Simulation summary

SrRhCd₂ (Cmcm, orthorhombic) | r2SCAN meta-GGA | electrons per atom (filled shells, Rh 4d): 9.0 | band centre from the Fermi level (filled shells, Rh 4d): -1.66 eV | electrons per atom (filled shells, Cd 4d): 10 | band centre from the Fermi level (filled shells, Cd 4d): -8.90 eV
La₃Pd₄Al₇ (C2/m, monoclinic) | r2SCAN meta-GGA | electrons per atom (filled shells, La 5d): 2.3 | band centre from the Fermi level (filled shells, La 5d): -2.49 eV | electrons per atom (filled shells, La 4f): 0.2 | band centre from the Fermi level (filled shells, La 4f): -1.93 eV | electrons per atom (filled shells, Pd 4d): 9.3 | band centre from the Fermi level (filled shells, Pd 4d): -3.69 eV
Zr₂PdGa₃ (Cm, monoclinic) | r2SCAN meta-GGA | electrons per atom (filled shells, Ga 4p): 2.3 | band centre from the Fermi level (filled shells, Ga 4p): -3.13 eV
Y₂Ta₃Ge₄ (P2₁/c, monoclinic) | r2SCAN meta-GGA | electrons per atom (filled shells, Ge 4p): 2.9 | band centre from the Fermi level (filled shells, Ge 4p): -3.27 eV
Na₄Ni₃Sb₂O₁₀ (C2/m, monoclinic) | r²SCAN+U | electrons per atom (filled shells, O 2p): 5.2 | band centre from the valence band top (filled shells, O 2p): -2.77 eV
La₅MgZn₆ (Immm, orthorhombic) | r2SCAN meta-GGA | electrons per atom (filled shells, La 5d): 2.8 | band centre from the Fermi level (filled shells, La 5d): -1.61 eV | electrons per atom (filled shells, La 4f): 0.2 | band centre from the Fermi level (filled shells, La 4f): -0.93 eV | electrons per atom (filled shells, Zn 3d): 9.9 | band centre from the Fermi level (filled shells, Zn 3d): -7.18 eV
Ba₂NiCoN₂ (Pmmm, orthorhombic) | r2SCAN meta-GGA | electrons per atom (filled shells, Ba 5p): 6.0 | band centre from the Fermi level (filled shells, Ba 5p): -13.12 eV | electrons per atom (filled shells, Ni 3d): 8.7 | band centre from the Fermi level (filled shells, Ni 3d): -2.05 eV | electrons per atom (filled shells, Co 3d): 7.7 | band centre from the Fermi level (filled shells, Co 3d): -1.92 eV
Cs₂WF₆ (P-3m1, trigonal) | r²SCAN+U | electrons per atom (filled shells, Cs 5p): 6.0 | band centre from the valence band top (filled shells, Cs 5p): -7.55 eV | electrons per atom (filled shells, W 5d): 3.3 | band centre from the valence band top (filled shells, W 5d): -3.96 eV | electrons per atom (filled shells, F 2p): 5.6 | band centre from the valence band top (filled shells, F 2p): -4.82 eV
Na₂Pb₃I₈ (C2/m, monoclinic) | r²SCAN+rVV10 | electrons per atom (filled shells, Pb 6s): 2.0 | band centre from the valence band top (filled shells, Pb 6s): -6.75 eV | electrons per atom (filled shells, Pb 6p): 1.6 | electrons per atom (filled shells, I 5p): 5.4 | band centre from the valence band top (filled shells, I 5p): -1.33 eV
Sc₂GeBr₂ (R-3m, rhombohedral) | r²SCAN+rVV10 | electrons per atom (filled shells, Sc 3d): 1.7 | band centre from the valence band top (filled shells, Sc 3d): -2.56 eV | electrons per atom (filled shells, Ge 4s): 1.4 | band centre from the valence band top (filled shells, Ge 4s): -8.23 eV | electrons per atom (filled shells, Ge 4p): 3.4 | band centre from the valence band top (filled shells, Ge 4p): -1.72 eV
Ba₃La₂Ge₄ (P2₁/c, monoclinic) | r2SCAN meta-GGA | electrons per atom (filled shells, Ge 4s): 1.5 | band centre from the valence band top (filled shells, Ge 4s): -7.82 eV | electrons per atom (filled shells, Ge 4p): 3.5 | band centre from the valence band top (filled shells, Ge 4p): -1.66 eV
Cs₅OCl₂F (Cmc2₁, orthorhombic) | r²SCAN+rVV10 | electrons per atom (filled shells, F 2p): 5.8 | band centre from the valence band top (filled shells, F 2p): -4.09 eV
C₁₄H₁₁N₃O₂ (P-1, triclinic) | r²SCAN+rVV10 | electrons per atom (filled shells, N 2p): 2.9 | band centre from the valence band top (filled shells, N 2p): -5.37 eV
CoPt₆Ga (P4/mmm, tetragonal) | r2SCAN meta-GGA | electrons per atom (filled shells, Ga 4p): 2.2 | band centre from the Fermi level (filled shells, Ga 4p): -5.03 eV
TlDyP₂Se₆ (P2₁, monoclinic) | r²SCAN+rVV10 | electrons per atom (filled shells, Tl 6s): 2.0 | band centre from the valence band top (filled shells, Tl 6s): -4.07 eV | electrons per atom (filled shells, Tl 6p): 1.0 | electrons per atom (filled shells, Dy 5d): 1.8 | electrons per atom (filled shells, P 3p): 3.0 | electrons per atom (filled shells, Se 4p): 4.4
Sr₄GeBi (C2/c, monoclinic) | r2SCAN meta-GGA | electrons per atom (filled shells, Bi 6p): 4.9 | band centre from the Fermi level (filled shells, Bi 6p): -2.37 eV
C₁₈H₃₀N₈NiO₁₀ (P-1, triclinic) | r²SCAN+rVV10 | electrons per atom (filled shells, Ni 3d): 8.2 | band centre from the valence band top (filled shells, Ni 3d): -1.25 eV | electrons per atom (filled shells, C 2p): 2.5 | band centre from the valence band top (filled shells, C 2p): -5.44 eV | electrons per atom (filled shells, O 2p): 4.9 | band centre from the valence band top (filled shells, O 2p): -3.97 eV
Mg3PdAu4 (P4/mmm) | r2SCAN meta-GGA | electrons per atom (filled shells, Pd 4d): 9.5 | band centre from the Fermi level (filled shells, Pd 4d): -2.51 eV | electrons per atom (filled shells, Au 5d): 9.8 | band centre from the Fermi level (filled shells, Au 5d): -4.96 eV
La₃InTe₂ (Immm, orthorhombic) | r²SCAN+rVV10 | electrons per atom (filled shells, La 5d): 2.1 | band centre from the Fermi level (filled shells, La 5d): -2.30 eV | electrons per atom (filled shells, La 4f): 0.1 | band centre from the Fermi level (filled shells, La 4f): -1.94 eV | electrons per atom (filled shells, In 5s): 1.3 | band centre from the Fermi level (filled shells, In 5s): -5.03 eV
SrPt₃Ge (I4mm, tetragonal) | r2SCAN meta-GGA | electrons per atom (filled shells, Pt 5d): 9.1 | band centre from the Fermi level (filled shells, Pt 5d): -3.40 eV | electrons per atom (filled shells, Ge 4s): 1.5 | band centre from the Fermi level (filled shells, Ge 4s): -9.78 eV | electrons per atom (filled shells, Ge 4p): 2.9 | band centre from the Fermi level (filled shells, Ge 4p): -4.43 eV
La₂Pd₂GeSb (P-6m2, hexagonal) | r2SCAN meta-GGA | electrons per atom (filled shells, La 5d): 1.9 | band centre from the Fermi level (filled shells, La 5d): -2.15 eV | electrons per atom (filled shells, La 4f): 0.2 | band centre from the Fermi level (filled shells, La 4f): -1.41 eV | electrons per atom (filled shells, Pd 4d): 9.3 | band centre from the Fermi level (filled shells, Pd 4d): -2.98 eV
NbMoGaC (P-3m1) | r2SCAN meta-GGA | electrons per atom (filled shells, Ga 4p): 2.1 | band centre from the Fermi level (filled shells, Ga 4p): -3.32 eV | electrons per atom (filled shells, C 2p): 3.1 | band centre from the Fermi level (filled shells, C 2p): -5.26 eV
SrMgSn3 (I-4m2) | r2SCAN meta-GGA | electrons per atom (filled shells, Sn 5s): 1.6 | band centre from the Fermi level (filled shells, Sn 5s): -7.36 eV | electrons per atom (filled shells, Sn 5p): 3.2 | band centre from the Fermi level (filled shells, Sn 5p): -2.89 eV
MgCrTiS₄ (Imma, orthorhombic) | r2SCAN meta-GGA | electrons per atom (filled shells, Cr 3d): 4.6 | band centre from the Fermi level (filled shells, Cr 3d): -3.11 eV | electrons per atom (filled shells, Ti 3d): 2.6 | band centre from the Fermi level (filled shells, Ti 3d): -2.85 eV | electrons per atom (filled shells, S 3p): 4.9 | band centre from the Fermi level (filled shells, S 3p): -3.87 eV